{"formula": "bare ruthenium(0001)", "case": "reaction Hf(NMe2)4 → Hf(NMe2)3* + NMe2* (Hf(NMe2)4 = tetrakis(dimethylamido)hafnium), A = 1.01 nm² per cell", "xc": "r2SCAN+rVV10", "remark": "this method missed its lab check on barriers; crowded by its periodic images", "reaction barrier from the adsorbed state [eV]": 0.80, "energy of the transition state with respect to the separated reactants [eV]": -3.19}